DFT results

amorphous Ga2O3, O atom (bonded to 4 Ga; 2.90 Å from the defect) at an O vacancy (charge +2; the missing O was bonded to 3 Ga; nearest metals Ga at 2.3 Å, Ga at 2.4 Å, Ga at 2.7 Å, Ga at 3.0 Å and Ga at 3.3 Å)
functional: LAK on r2SCAN geometries
remark: such values missed their lab check; a learned potential made the glass
¹⁷O quadrupole coupling C_Q (eQV_zz/h): 2.94 MHz

dipolar dissociation (DD) channel e⁻ + OsH₄ → H⁻ + [OsH₃]⁺ + e⁻ (gas phase)
functional: B2GP-PLYP-D3(BJ)//ωB97X-D3(BJ)
remark: not checked against measurements
thermochemical threshold E_th(0 K): 10.83 eV

amorphous InGaZnO₄ cooled from the melt at 270 K/ps, Zn atom (bonded to 5 O; to 4 O without the defect; 3.49 Å from the defect) at interstitial H (charge -1; as a hydroxyl; nearest metals Zn at 2.5 Å, Ga at 2.8 Å, In at 2.9 Å, Zn at 3.0 Å and Ga at 3.1 Å)
functional: LAK on r2SCAN geometries
remark: such values missed their lab check; a learned potential made the glass; metals trap two of the electrons, and in HSE06 such forms are almost never as stable as charge +1; includes a lasting rearrangement of the glass
nuclear quadrupole coupling constant C_Q of ⁶⁷Zn: -19.4 MHz

amorphous phase of Ta₂O₅, reaction Ta-O + H2 → Ta-H + H-O of one molecule with one Ta-O bond, single typical site, bond length 1.95 Å, target Ta coordination: 6 O, leaving O coordination: 2 Ta, bond angle at O: 145°, evaluated for the reaction product
functional: r2SCAN+rVV10
remark: a learned potential made the glass; other bonds change too; reducing the cations instead may be far more favourable; the attacked bond doesn't fully break
QTAIM charge of the attacked Ta center: 2.91 e
leaving O Bader charge: -1.28 e
partial charge (Bader) on the attacking H of the molecule: -0.41 e
q_Bader(transferred H): 0.67 e

anatase-phase TiO₂ with 2 Al substituted for Ti and 1 O atom removed in a cell of 8 formula units, lowest-energy configuration found, zero stress
functional: HSE06 on r2SCAN+rVV10 geometries
remark: the same calculation in r2SCAN+rVV10 missed its lab check; a lower form of the rutile cell exists; the anatase cell is partly reconstructed; a lower form of the anatase cell exists; these methods wrongly put other TiO2 phases below rutile
E − E_rutile: -65.4 meV per formula unit

V3B4 (Immm)
functional: LAK
remark: not checked against measurements
total Fermi surface area, summed over both spins: 32.4 Å⁻²
average Fermi velocity: 4.79 ×10⁵ m/s
electronic density of states at the Fermi energy, N(E_F): 0.374 states/(eV atom)

bare (001) surface of monoclinic WO₃, etch step NF3(g) → 2 F (each on 1 W) + NF (on 1 O) (NF3 breaking its N-F bond), surface area of 1.08 nm² per cell
functional: ωB97M-V//r2SCAN+rVV10
remark: not checked against measurements
energy of adsorption before the reaction step (negative if bound): -0.47 eV
reaction energy referenced to the separated reactants: -2.03 eV

[Pd(NH₂OH)(H₂O)₃]2+ = [Pd(NH₂OH)(OH)(H₂O)₂]+ + H+ (aqueous), ligand, in any protonation state: hydroxylamine
functional: r2SCAN-D4/SMD//B3LYP-D4 with 12 explicit outer waters
remark: the same calculation in ωB97M-V/SMD missed its lab check; the method's mean absolute error on like measurements is 2.6 log units; a structure keeps a stray imaginary mode
acidity constant pK_a at 25 °C: 1.9

volume diffusion of In in fcc Cu
functional: r2SCAN meta-GGA
remark: this method missed its lab check
Q_d, including any defect formation: 1.69 eV

Ta (tantalum) (Im3̄m), F diffusing interstitially, at the top of the highest barrier on the 3D diffusion pathway, 4 Ta neighboring F
functional: r2SCAN meta-GGA
minimum F-Ta distance: 2.11 Å
shortest distance from F to any Ta site of the undistorted host lattice: 1.85 Å
F jump distance: 1.65 Å

gas-phase reaction TeMe(NMe2) → TeMe + NMe2
functional: PBE0-D3(BJ)
remark: not checked against measurements; spin-orbit coupling is treated only roughly
bond dissociation enthalpy at 298 K: 161.5 kJ/mol
reaction entropy at a temperature of 298 K and a pressure of 1 bar: 172 J/(mol K)

Al(C₂H₅)₃I adspecies on the Al termination of CuAl₂(001) (theta phase)
functional: r2SCAN+rVV10//rev-vdW-DF2
remark: the same calculation in rev-vdW-DF2 missed its lab check
reaction energy to form it from solid aluminum and gaseous CH₄, HI and H₂: 1.97 eV

gaseous MoCp(CO)2(NO)⁻, doublet, anion of: dicarbonyl(cyclopentadienyl)(nitrosyl)molybdenum
functional: ωB97X-D3(BJ)
shortest center-to-ligand Mo-C distance: 1.929 Å
longest Mo–C distance from the central atom to a ligand: 2.425 Å
Mo–N distance: 1.891 Å
carbon–molybdenum–carbon angle: 80 degrees
C–Mo–Cp bond angle: 126 degrees
θ_C-Mo-N: 95 degrees

Ab Bc-stacked BN bilayer at 0° twist, registry given bottom first, anions in caps
functional: rev-vdW-DF2
remark: not checked against measurements
potential step (top vacuum minus bottom vacuum): 133.4 mV
wavenumber of the rigid-layer shear mode: 34.8 cm-1
layer-breathing mode (LBM) frequency for rigid layers: 85.7 cm-1
difference in mean electrostatic potential at the atomic sites (upper layer minus lower): 129.5 mV

the gas-phase reaction MnCp(CO)2(NMe3) → MnCp(CO)2 + NMe3
functional: PBE0-D3(BJ)
remark: this method missed its lab check; a ground state's spin is unsure
bond dissociation enthalpy at 298 K: 95.7 kJ/mol
reaction entropy at a temperature of 298 K and a pressure of 1 bar: 210 J/(mol K)

gaseous WCl5(PMe3)⁺, singlet, cation of: pentachloro(trimethylphosphine)tungsten
functional: ωB97X-D3(BJ)
charge on the W atom from Hirshfeld population analysis (HPA): 0.54 e
lowest Hirshfeld (stockholder) charge at any one chlorine centre: -0.03 e
highest Hirshfeld charge on any Cl atom: 0.02 e
Hirshfeld charge on the trimethylphosphine ligand: 0.48 e